Within transition-state theory on rev-vdW-DF2//r2SCAN+rVV10, the reaction O-H* + Al(iBu)3 → O-Al(iBu)2* + isobutane (Al(iBu)3 = triisobutylaluminium) at a full inhibitor layer of (dimethylamino)trimethylsilane (bound by SiMe3(NMe2) + H* → SiC3H9* + C2H7N; 2.8 per nm²), less one molecule per cell, on a-SiO2 (4.1 OH/nm²) (1.45 nm² cell, gas at 10 Pa) (remark: not checked against measurements; one patch of a glass that a learned potential made; the slab has a lower form; with estimated vibrations) is found to have a log10 of the net rate per site in s⁻¹, ignoring competing reactions (150 °C) of -1.6, a log10 of the net rate per site in s⁻¹, ignoring competing reactions (250 °C) of -2.0 and a log10 of the net rate per site in s⁻¹, ignoring competing reactions (350 °C) of -2.3.
The reaction C4H11O3Si* + H* → C4H10 + H2O3Si* at a full inhibitor layer of butyltrihydroxysilane (bound by Si(nBu)(OH)3 + OH* → SiC4H11O3* + H2O; 4.2 per nm²) on a-HfO2 (6.7 OH/nm²) (1.19 nm² cell) was studied in transition-state theory on optB88-vdW//r2SCAN+rVV10 (remark: r2SCAN+rVV10 missed its lab check on layers' densities and losses; a higher saddle may lie on the way; one patch of a glass that a learned potential made; other bonds change too; the loss may only thin the layer; with estimated vibrations), where its log10 of the net rate per site in s⁻¹, ignoring competing reactions (150 °C) equals -18.3, its log10 of the net rate per site in s⁻¹, ignoring competing reactions (250 °C) equals -12.3, its log10 of the net rate per site in s⁻¹, ignoring competing reactions (350 °C) equals -8.2 and its log10 of the net rate per site in s⁻¹, ignoring competing reactions (450 °C) equals -5.2.
The reaction [C2H5O]* + MoF6 → F* + [C2H5O]MoF5* at a full inhibitor layer of ethanol (bound by EtOH → C2H5O* + ½ H2; 6.7 per nm²), less one molecule per cell, on clean (110) surface of tungsten (1.48 nm² cell, gas at 10 Pa) was studied in transition-state theory on rev-vdW-DF2//r2SCAN+rVV10 (remark: not checked against measurements; each molecule is taken to wait as the bound ion; from a constrained structure, not a true saddle; other bonds change too; the adsorbed precursor is ionized, so this holds only at about one per cell; the reference layer relaxed to a lower form; the top is only an upper limit; the top may be a constrained point on the way into the layer; with estimated vibrations), where its log10 of the net rate per site in s⁻¹, ignoring competing reactions (250 °C) equals 0.9, its log10 of the net rate per site in s⁻¹, ignoring competing reactions (400 °C) equals 2.8 and its log10 of the net rate per site in s⁻¹, ignoring competing reactions (550 °C) equals 0.8.
Within transition-state theory on optB88-vdW//r2SCAN+rVV10, the reaction [C5H4N]* + Mo(CO)6 → [C5H4N]Mo(CO)5* + CO at a full inhibitor layer of pyridine (bound by pyridine → C5H4N* + ½ H2; 4.5 per nm²), less one molecule per cell, on clean TiN(100) surface (1.78 nm² cell, gas at 10 Pa) (remark: not checked against measurements; from a constrained structure, not a true saddle; its electronic state is in doubt; the final products' energy is unknown; with estimated vibrations) is found to have a log10 of the net rate per site in s⁻¹, ignoring competing reactions (150 °C) of -44.2, a log10 of the net rate per site in s⁻¹, ignoring competing reactions (250 °C) of -36.2 and a log10 of the net rate per site in s⁻¹, ignoring competing reactions (350 °C) of -30.6.